Computed values

| Compound | Symmetry | Case | Functional | Remark | Result |
|---|---|---|---|---|---|
| HInO2 | Pmn2_1 | +3% uniaxial deformation along [001], cell otherwise fixed | PET-OMat-S (machine-learned potential) | - | strain energy 5.225 meV per atom; uniaxial stress (tension positive) 5.136 GPa |
| B3PAs2 | Imm2 | (100) biaxial strain, ε∥ = +2.4%, ε⊥ = 0 | PBEsol+D3(BJ) | - | strain energy 17.55 meV per atom; mean biaxial stress (tension positive) 8.965 GPa |
| MgCd2ZnO4 | Pm | +1.6% biaxial strain in the (100) plane, other dimensions held | MACE-MPA-0 (machine-learned potential) | - | strain energy 5.299 meV per atom; mean biaxial stress (tension positive) 3.575 GPa |
| YSc4AlN6 | Pm | strained +1.2% in shear between [001] and [010] | GGA-PBEsol | - | strain energy 0.724 meV per atom; shearing stress 1.709 GPa |
| BaAg2S2 | P-3m1 | (10-10)-plane biaxial strain: +3% | GGA-PBEsol | - | strain energy 13.07 meV per atom; mean biaxial stress (tension positive) 2.923 GPa |
| Fe4Co3Pd | Im-3m | +2.4% shear strain between [001] and [110] | EAM (force field) | - | strain energy 2.525 meV per atom; shearing stress 2.854 GPa |
| CsCu3S2 | P-3m1 | [1-100] axis strained uniaxially by -4.5% | PET-MAD-S 1.6 (machine-learned potential) | - | strain energy 1.771 meV per atom; uniaxial stress (tension positive) -0.319 GPa |
| ScAlO3 (scandium aluminate) | R3c | (0001)-plane biaxial strain: -0.8% | rigid-ion Morse (force field) | - | strain energy 1.990 meV per atom; mean biaxial stress (tension positive) -3.991 GPa |
| BN (boron nitride) | Fmm2 | [100] axis strained uniaxially by -2.4% | LDA (VWN) | doubtful: it includes the strain energy of another functional's geometry | strain energy 3.787 meV per atom |
| Ag2ZnSiSe4 | I-4 | +2% uniaxial deformation along [100], cell otherwise fixed | MACE-MPA-0 (machine-learned potential) | - | strain energy 2.125 meV per atom; uniaxial stress (tension positive) 1.353 GPa |
| A-type praseodymium(III) oxide | P-3m1 | (10-10)-plane biaxial strain: +1% | MACE-MPA-0 (machine-learned potential) | - | strain energy 1.114 meV per atom; mean biaxial stress (tension positive) 1.095 GPa |
| Si3Ge3N8 | Pm | -1.5% biaxial strain in the (001) plane | GGA-PBEsol | - | strain energy 6.544 meV per atom; mean biaxial stress (tension positive) -6.237 GPa |
| KNaGeF6 | F-43m | (001) biaxial strain, ε∥ = -1.5%, ε⊥ = 0 | GGA-PBE | - | strain energy 2.412 meV per atom; mean biaxial stress (tension positive) -1.389 GPa |
| Si6Ge5C | Cm | strained +1.8% in shear between [001] and [010] | r²SCAN | - | strain energy 1.498 meV per atom; shearing stress 1.407 GPa |
| CsHSO4 | P21/c | -1.6% uniaxial strain along [100] | GGA-PBEsol | - | strain energy 0.345 meV per atom; uniaxial stress (tension positive) -0.321 GPa |
| Sn2Sb2Se5 | Cm | [100] axis strained uniaxially by -2% | DFT-LDA | - | strain energy 2.067 meV per atom; uniaxial stress (tension positive) -1.233 GPa |